Computed values

| Crystal | Space group | Theory | Atomic volume [Å3/atom] |
|---|---|---|---|
| Na5FeS4 | P21/m | r²SCAN+rVV10 | 21.7 |